Calculated properties

* Mg3HgTe4(110) slab in P-43m, terminated by Mg2Te2 over MgHgTe2 and, on the other side, terminated by MgHgTe2 over Mg2Te2: r²SCAN+rVV10 γ_avg 0.41 J/m^2, average tensile surface stress (τ11 + τ22)/2 0.2 N/m
* Ca3Si8P14(010) slab in P21/c, terminated by Ca over P and, on the other side, terminated by 3 P over 3 Si: r2SCAN γ_avg 1.04 J/m^2, average tensile surface stress (τ11 + τ22)/2 0.8 N/m
* YRu3Si2(0001) slab in P6/mmm, terminated by 3 Ru over YSi2: r2SCAN E_vac − EF 4.68 eV
* CdIn4As4Se in R3m, neutral Se monovacancy (V_Se), Se-rich regime: r²SCAN+rVV10 defect formation energy 2.85 eV
* Hf4NiP(100) slab in P4/mcc, terminated by Hf over Hf and Ni: r2SCAN E_vac − EF 3.71 eV
* LaSi2P6 in Cmc21, Ge at the P position (Ge_P), 4a (0, 0.08, 0.72): HSE06 (-1/0) CTL above the VBM 0.14 eV, (-1/0) CTL below the CBM 1.32 eV
* magnesium gallium selenide (MgGa2Se4) in R-3m: r²SCAN+rVV10 E_exf per unit area 15.6 meV Å⁻², E_exfol/atom 29 meV atom⁻¹, depth of the monolayer valence band maximum below the vacuum level 5.28 eV, monolayer electron affinity χ 4.23 eV, monolayer thickness t (top to bottom atomic plane) 9.60 angstrom
* LaZn2AlGe(001) slab in P4/nmm, terminated by La over Ge: r2SCAN E_vac − EF 2.77 eV
* Ba4Ga2O7 in P21/c: r2SCAN energy above hull (E_hull) 0.0 meV atom⁻¹, atomisation energy per atom 5.25 eV atom⁻¹, density ρ 5.85 g/cc
* Ba3V2Se8(01-15) slab in R-3m, terminated by 3 Se over Se, from the bulk band edges: r²SCAN+rVV10 electron affinity (EA) 4.41 eV
* PtSiSb in Pbca, Te at the Sb position (Te_Sb): DD-RSH-CAM (0/+1) CTL above the VBM 0.16 eV, (0/+1) CTL below the CBM 0.00 eV
* germanium nitride (Ge3N4) in P31c, native Ge interstitial (Ge_i): r²SCAN with HSE06 band edges emission bandwidth at 300 K for hole capture by a center of charge +1 0.58 eV
* hexagonal lanthana in P-3m1, N–Ge defect pair (N_O–Ge_La): PBE0 (remark: Ge_La–N_O(+5) may not be converged; N_O(+4) may not be converged) E_bind (Ge_La[+1] + N_O[+4] ⇌ (Ge_La–N_O)[+5], energy cost of separating the pair) 0.60 eV
* thallium hafnium bromide (Tl2HfBr6) in R-3: r²SCAN+rVV10 nearest-neighbour Hf–Br distance 2.60 angstrom, nearest-neighbour Tl–Br distance 3.35 angstrom
* In3AlN4 in Cm, (001) surface, ending in half a plane of In over In and N and, on the other side, ending in half a plane of In over N: r2SCAN γ_avg 2.10 J/m^2, average tensile surface stress (τ11 + τ22)/2 1.7 N/m
* GaAlP2 in P-4m2, interstitial H atom (H_i): HSE06 (-1/+1) CTL above the VBM 1.24 eV, (-1/+1) CTL below the CBM 1.05 eV
* Ge4Se3S in P-1, N at the Se position (N_Se), Wyck. 2i, x/a = 0.3, y/b = 0.81, z/c = 0.85: HSE06 (remark: further charges may be stable) (-1/0) CTL above the VBM 0.11 eV, (-1/0) CTL below the CBM 1.35 eV
* MgHfPt6 in P4/mmm, (001) surface, ending in 2 Pt over HfPt: r2SCAN E_vac − EF 4.89 eV
* Sr2GaSbO6 in I4/m, Si on Sb's site: r²SCAN with HSE06 band edges (remark: further charges may be stable) unpaired-spin count for q = 0 1, unpaired-spin count for q = -1 0.00
* silver indium selenide (AgInSe2) in R-3m, (0001) surface, terminated by half a plane of Ag over Se: r2SCAN outward shift δz of outer Ag atoms with respect to mid-slab -0.46 angstrom
* Y3Co11B4(10-11) slab in P6/mmm, terminated by Co over YCo3B and, on the other side, terminated by YCo3B over Co: r2SCAN γ_avg 2.32 J/m^2, average tensile surface stress (τ11 + τ22)/2 1.3 N/m
* HfMnSb2(0001) slab in P-3m1, terminated by half a plane of Mn over Sb: r2SCAN surface energy per unit area 1.01 J/m^2
* ScFe6Ge6(10-11) slab in P6/mmm, terminated by 2 Ge over 3 Fe: r2SCAN half the trace of the surface stress tensor (tensile positive) 2.1 N/m
* Zn0.743Pb0.257Se in F-43m, random alloy: HSE06 (remark: The cell didn't keep the structure that is given, since its atoms moved up to 1.6 Å from their sites and it was strained by 9%, so its values are those of a distorted form) calculated band gap 1.84 eV